DFT results

HSE06 hybrid DFT predicts that substitutional Ge at the Si site near the interface between SiO2 and the polar faces of 4H-SiC (4H-SiC(000-1)/SiO2, C face, interface 2, 1.4 Å inside the SiC, site coordination 4 C) (remark: one site in one model) has a net spin moment (charge state 0) of 0.00 μB, a length of the Ge atom's shortest bond, to C (charge state 0) of 1.943 Å and an intrinsic atomic orbital (IAO) charge of the Ge atom (charge state 0) of 0.90 e.
HSE06 hybrid DFT gives near-interface V_O in a HfO2/SiO2/Si(001) heterostructure (0.9 Å into amorphous HfO2 from interface 3 (the second SiO2/HfO2 interface), site bonded to 2 Hf + 1 Si) (remark: one site in one model) a net spin moment (charge state +1) of 1 μB, a shortest distance across the vacancy, Si-Hf (charge state +1) of 3.49 Å and a largest Hirshfeld spin of one atom, on Si (charge state +1) of 0.53 μB.
HSE06 hybrid DFT gives a single silicon vacancy near the boundary between SiO2 and (110) Si0.75Ge0.25 epitaxially strained to Si (in the Si0.75Ge0.25, 6.7 Å away from interface 1, site bonded to 2 germanium and 2 silicon atoms) (remark: one site in one model) a net spin moment (charge state +1) of 1 μB, a shortest distance across the vacancy, Si-Ge (charge state +1) of 2.99 Å and a largest Hirshfeld spin of one atom, on Si (charge state +1) of 0.48 μB.
HSE06 hybrid DFT predicts that model 2 of the a-HfO2/a-SiO2 interface with a nearby O vacancy and added N (within non-crystalline HfO2, 0.3 Å from interface no. 1) (remark: one site in one model) has a net spin moment (charge state +1) of 0.00 μB, a length of the N atom's shortest bond, to O (charge state +1) of 1.445 Å and an intrinsic atomic orbital (IAO) charge of the N atom (charge state +1) of -0.62 e.